Simulation summary

DFT (r2SCAN) run on Mn2Co3Si in No. 164 finished: largest atom-resolved magnetic moment = 3.17 μB, magnetization = 1.58 T, absolute value of the spin polarization at E_F = 100 %, FM stabilisation energy against the most favourable competing order = 74 meV per magnetic atom